Cl/Si<sub>0.5</sub>Ge<sub>0.5</sub>(100)-(2×1) with two Cl per dimer, one on each atom, surface Cl atom (bonded to Mg of the adsorbate; 0.5 Å above the adsorbate-free surface's top heavy atom) beside reacted MgCp2 (turned into C10H10ClMg (with Cl from the slab, on Cl and Si)), adsorbed at an areal density of 0.82/nm² by PBEsol ΔSCF on r²SCAN+rVV10 geometries (remark: its lab check passed, but had no case like this; one random arrangement of the alloy; other products may be lower) -> Cl 2p3/2 core ionization energy (relative to the vacuum level of the surface with no adsorbate, calibrated using one experimental peak) 203.17 eV
the gas-phase dissociative electron attachment e⁻ + PMe2(tBu) → PMe(tBu) + CH3⁻ by ωB97M-V//ωB97X-D3(BJ) (remark: not checked against measurements) -> thermochemical onset at 0 K 3.11 eV
α-quartz germanium(IV) oxide in P3<sub>1</sub>21, No. 152, migration of the boron interstitial, path: the lowest for long-range travel along one line, charge +3 by PBEsol (remark: depends on the cell's size; a rival form or path lies close; not checked against measurements) -> activation volume for migration (positive when the barrier increases with pressure) -5.4 Å^3, dE_m/dε for in-plane biaxial strain, (001) plane (ε > 0 in tension) 56 meV/%, lower limit over orientations of the slope of hopping barrier versus tensile strain, uniaxial loading along [100] 0 meV/%, maximum strain derivative of the migration barrier over orientations, uniaxial stress along [100] (tensile strain positive) 46 meV/%
missing oxygen atom near the interface of o-Hf<sub>0.5</sub>Zr<sub>0.5</sub>O<sub>2</sub>(100) on a-Al<sub>2</sub>O<sub>3</sub>, 3-coordinated site (all Al) in amorphous Al<sub>2</sub>O<sub>3</sub>, 1.9 Å away from interface 2 by r2SCAN (remark: one site in one model; a metastable level in HSE06; not converged with the cell's size; the same calculation in HSE06 missed its lab check) -> ε(+1/0) above the valence band of orthorhombic-phase Hf<sub>0.5</sub>Zr<sub>0.5</sub>O<sub>2</sub> 2.38 eV